Computed values

With r²SCAN on HSE06 geometries, we obtain for a substitutional Y impurity at the Hf site next to a substitutional Ta impurity at the Hf site in monoclinic HfO2 (P21/c, No. 14) (charge -1, spin 1/2, about C1 symmetry, nucleus: O with 1 Ta at 2.03 Å and 2 Hf at 2.07 to 2.12 Å, 2.03 Å from the atom with the most spin) (remark: in a test radical the isotropic part was over 25% off the all-electron value) an isotropic ¹⁷O hyperfine coupling a of 0.06 MHz and an axial ¹⁷O hyperfine coupling b (A∥ = a + 2b) of -3.00 MHz.